{"formula": "tetragonal S2Si", "xc": "derived from AMSET without the carriers' screening of phonons (r²SCAN's bands fitted to HSE06's, with spin-orbit coupling), and from the phonons' Boltzmann equation (r²SCAN)", "peak figure of merit with electrons at 600 K for the lattice scaled from 300 K": 0.11}
{"formula": "Cu2GeS2Se2Zn", "sg": "Pmn21, #31", "xc": "derived from AMSET without the carriers' screening of phonons (r²SCAN's bands fitted to HSE06's, with spin-orbit coupling), and from the phonons' Boltzmann equation (r²SCAN)", "peak figure of merit with electrons at 600 K for the lattice scaled from 300 K": 0.136}
{"formula": "AuSbSe", "sg": "Pca21, #29", "xc": "derived from AMSET without the carriers' screening of phonons (r²SCAN's bands fitted to HSE06's, with spin-orbit coupling), and from the phonons' Boltzmann equation (r²SCAN+D4)", "peak figure of merit with electrons at 600 K for the lattice scaled from 300 K": 0.886}
{"formula": "GeSe2Sr", "sg": "Pmc21, #26", "xc": "derived from AMSET without the carriers' screening of phonons (r²SCAN's bands fitted to HSE06's, with spin-orbit coupling), and from the phonons' Boltzmann equation (r²SCAN+rVV10)", "peak figure of merit with electrons at 600 K for the lattice scaled from 300 K": 0.214}
{"formula": "Zr2N2S", "sg": "P63/mmc", "xc": "derived from AMSET without the carriers' screening of phonons (r²SCAN's bands fitted to HSE06's, with spin-orbit coupling), and from the phonons' Boltzmann equation (r²SCAN+rVV10)", "peak figure of merit with electrons at 600 K for the lattice scaled from 300 K": 0.054}
{"formula": "ordered Mg0.75Zn0.25Te", "sg": "I-42m, #121", "case": "temperature: 300", "xc": "derived from AMSET without the carriers' screening of phonons (r²SCAN's bands fitted to HSE06's, with spin-orbit coupling), and from the phonons' Boltzmann equation (r²SCAN+rVV10)", "peak figure of merit with electrons at 600 K for the lattice scaled from 300 K": 0.047}
{"formula": "ordered In0.25Ga0.75Te", "sg": "P63mc, #186", "xc": "derived from AMSET without the carriers' screening of phonons (r²SCAN's bands fitted to HSE06's, with spin-orbit coupling), and from the phonons' Boltzmann equation (r²SCAN+rVV10)", "peak figure of merit with electrons at 600 K for the lattice scaled from 300 K": 0.297}
{"formula": "zinc hafnium nitride (ZnHfN2)", "sg": "P3m1, #156", "xc": "derived from AMSET without the carriers' screening of phonons (r²SCAN's bands fitted to HSE06's, with spin-orbit coupling), and from the phonons' Boltzmann equation (r²SCAN)", "peak figure of merit with electrons at 600 K for the lattice scaled from 300 K": 0.316}
{"formula": "ordered Mg0.5Cd0.5Te", "sg": "P-4m2, #115", "xc": "derived from AMSET without the carriers' screening of phonons (r²SCAN's bands fitted to HSE06's, with spin-orbit coupling), and from the phonons' Boltzmann equation (r²SCAN+rVV10)", "peak figure of merit with electrons at 600 K for the lattice scaled from 300 K": 0.099}
{"formula": "magnesium beryllium tin phosphide (MgBeSn2P4)", "sg": "I-4, #82", "xc": "derived from AMSET without the carriers' screening of phonons (r²SCAN's bands fitted to HSE06's, with spin-orbit coupling), and from the phonons' Boltzmann equation (r²SCAN+rVV10)", "peak figure of merit with electrons at 600 K for the lattice scaled from 300 K": 0.21}
{"formula": "LaY3S6", "sg": "P21/m", "xc": "derived from AMSET without the carriers' screening of phonons (r²SCAN's bands fitted to HSE06's, with spin-orbit coupling), and from the phonons' Boltzmann equation (r²SCAN+rVV10)", "peak figure of merit with electrons at 600 K for the lattice scaled from 300 K": 0.077}
{"formula": "Hg2ZnS3", "sg": "Cmc21", "xc": "derived from AMSET without the carriers' screening of phonons (r²SCAN's bands fitted to HSE06's, with spin-orbit coupling), and from the phonons' Boltzmann equation (r²SCAN)", "peak figure of merit with electrons at 600 K for the lattice scaled from 300 K": 0.379}